Calculated properties

compound	space group	case	functional	remark	result	measured
orthorhombic ZrTa₄C₅	Immm, orthorhombic	-	MACE-MPA-0 (machine-learned potential)	-	shear modulus (VRH average) 217.8 GPa; Hill-averaged Young's modulus 543.7 GPa	ZrTa4C5 (Fm-3m): shear modulus = 178 GPa (298 K, about 91% dense), Young's modulus = 406.4 GPa (298 K, about 91% dense)
tetragonal BaTe₃	P4̄2₁m, tetragonal	(100) face, slab thickness = 15.8 Å	PBE+D3	-	VBM depth below vacuum 4.9 eV	-
InBNP	P3m1	(11-20) surface, 8.4 Å film	DFT-r2SCAN	-	electron affinity χ 4.2 eV	-
L12 ScAl₃	-	(111) face, slab thickness = 11.8 Å	DFT-PBEsol	-	WF 4.3 eV	-
monoclinic In₂O₃	C2/m, monoclinic	(100) face, slab thickness = 5.8 Å	HSE06@PBE	-	VBM depth below vacuum 7.4 eV	In2O3 (Ia-3): ionisation energy = 8.15 eV
Ba3SiO5	I4/mcm	Sb substituting for Si, 1 in 4	PBE+U	-	net spin magnetisation per cell 1 μB; maximum site-projected spin moment 0.270 μB	-
monoclinic ordered In₀.₅Ga₀.₅N	Cm, monoclinic	-	DFT-HSE06	doubtful: it includes the strain energy of another functional's geometry	energy of mixing ΔE_mix (reference states: InN and GaN, both in space group P63mc) 23.63 meV atom⁻¹	-
rock-salt NaCl	Fm3̄m, cubic	(110) face, slab thickness = 11.9 Å	HSE06@PBE	-	computed lowest direct band-gap energy E_dir 5.661 eV	bulk NaCl (Fm-3m): band gap = 9.0 eV (approximate, optical absorption)
B33 ZrNi	Cmcm	(110) surface, 9.3 Å film	DFT-PBEsol	-	mean nearest-neighbour distance 2.559 angstrom; extent of the slab's atomic coordinates along the surface normal 8.019 angstrom; minimum distance between any two atoms 2.519 angstrom	-
rhombohedral NiAu	R3̄m, rhombohedral	(101̄0) face, slab thickness = 4.9 Å	EAM (force field)	-	γ_surf 1.3 J m-2	-
orthorhombic TiPtNiAl₃	Amm2, orthorhombic	(010) face, slab thickness = 3.9 Å	DFT-PBEsol	-	mean nearest-neighbour distance 2.500 angstrom; extent of the slab's atomic coordinates along the surface normal 2.423 angstrom; minimum distance between any two atoms 2.420 angstrom	-
cubic CoCu₂	Fm3̄m, cubic	-	MACE-MPA-0 (machine-learned potential)	-	volume 15 Å³ per atom	-
Cd2SiGeAs4	I-4	-	DFT-r2SCAN	-	speed of sound (shear waves, polycrystal) 2.497 km s⁻¹; θD from the mean sound velocity 284.8 K	-
rhombohedral ordered CdSe₀.₅Te₀.₅	R3m, rhombohedral	Bi-on-Cd substitution (next to 1 Se and 3 Te), substituted fraction x = 1/14	PBEsol+D3	doubtful: the moment doesn't fit the electron count, so bands are partly filled on this k-mesh	computed largest energy gap near the Fermi level 0.532 eV; computed energy gap between occupied and unoccupied states 0.000 eV	-
Ca2Mg2CdO5	Immm	-	MACE-MPA-0 (machine-learned potential)	-	bulk modulus 123 GPa	-
rhombohedral TlBiSeTe	R3m, rhombohedral	neutral Bi vacancy, 28-atom cell, chemical potentials of the pure elements	DFT (LDA)	-	defect formation energy 2.4 eV	-